Task: estimate the r2SCAN (unrelaxed, cells: 2, k points: 3) result for the P_Si defect coordinated to 3 Ge and 1 Si at site 1 in plane 2 of Si0.5Ge0.5/a-Ni0.50(Si,Ge)0.50 junction sample 4.
Answer: segregation energy from the bulk -1.06 eV and shift of the electron barrier -0.330 eV